- amorphous 1:1:2 indium-gallium-zinc oxide, O atom (bonded to 2 Ga and 1 Zn at 1.86 to 1.93 Å), defect-free, quenched sample 8: LAK on r2SCAN geometries (remark: such values missed their lab check; a learned potential made the glass) ¹⁷O C_Q 4.89 MHz
- Fe in place of Ti at the 180° domain wall on (110) in tetragonal PbTiO3, with a and b clamped to SrTiO3, charge -1, defect at (0.5, 0.5, 0.5) of the non-polar parent's cell, one defect per 91 Å² of wall: r2SCAN+rVV10 (remark: not checked against measurements; uncorrected for its images' field, which can attract the wall) activation energy for the domain wall to step through the defect (easier direction) 0.148 eV, harder-direction activation barrier for a domain-wall step across the defect 0.148 eV, overall activation energy for the domain wall to cross the defect, easier direction 0.365 eV, overall energy barrier for the domain wall to pass the defect, harder direction 0.365 eV
- otherwise clean AlAs(110), reaction CH3* + H* → CH4(g) (recombinative desorption) at two top atoms that face each other across a trough (Al-CH3 and As-H), 1.36 nm² cell: rev-vdW-DF2//r2SCAN+rVV10 (remark: r2SCAN+rVV10 missed its lab check on barriers) activation energy 1.01 eV, reverse barrier from the adsorbed products 1.60 eV
- Sc single atom + V_Se(top) + V_Se(bottom), nearest pair, in free-standing 1T-HfSe2 monolayer, at the transition state for passing through: r2SCAN+rVV10 normal distance to the central plane of the 2D layer 0.61 Å, Bader partial charge of scandium 1.23 e, minimum Sc–Se separation 2.68 Å, minimum Sc–Hf separation 2.94 Å, sheet deformation energy 1.08 eV
- α-cristobalite SiO2(101) surface with 4.9 single silanol groups per nm², band of the bend of OH bonded to Ge (the higher in wavenumber of 2 such; one mode per cell) at the reacting site after the step Ge-O-H* + Hf(NMe2)4 → Ge-O-Hf(NMe2)3* + HNMe2 (earlier: GeCl4 binds at O-H and loses Cl as HCl, then H2O replaces the grafted group's Cl with OH, releasing HCl (three times)), 1.6 nm² cell: r2SCAN+rVV10 (remark: not checked against measurements; the product may have lower forms) absolute IR intensity A per cell (E-field perpendicular to the surface) 6.0 km/mol
- a shorted capacitor of wurtzite Ga0.67Sc0.33N (0001) between Al-ended RhAl(001) electrodes, 8 cation planes thick, ordered alloy with zigzag chains of the rarer cation, CsCl-type RhAl strained to fit the film, abrupt single-domain model: r2SCAN+rVV10 (remark: not checked against measurements) Pz(film center)/Pz(bulk) 105 %
- amorphous ZrF4, reaction Zr(NMe2)3* + F* → Zr vacancy + ZrF(NMe2)3(g) at a top Zr atom (originally bonded to 6 F), 1.39 nm² cell: HSE06-D3(BJ)//r2SCAN+rVV10 (remark: not checked against measurements; a state may be metastable; one site of one small amorphous model) energy required for desorption of the etch product 3.22 eV
- initially bare MgO(100) surface with O replaced by 2 F (2.8 per nm²), recoil ejection of Mg from the surface, kick along the outward normal to the Mg atom, which has 4 Mg-F bonds to the surface and is outermost, 1.41 nm² cell at 0 K, one trajectory after a recoil of 16.22 eV: r2SCAN molecular dynamics perpendicular kinetic energy E⊥ of Mg at 46.64 fs 2.86 eV, perpendicular kinetic energy E⊥ of Mg at 56.58 fs 2.22 eV